Calculated properties

According to r²SCAN+rVV10, KLaTeS [R-3m] has an atomic volume of 33 Å^3/atom.

At the r2SCAN meta-GGA level, monoclinic B₄CeRe₅ [P2/m] shows an atomic volume of 13 Å^3/atom.

At the r2SCAN meta-GGA level, CeCoAl [Pnma] shows an atomic volume of 18 Å^3/atom.

According to r²SCAN+rVV10, orthorhombic AcCl₆Lu [Pmma] has an atomic volume of 25 Å^3/atom.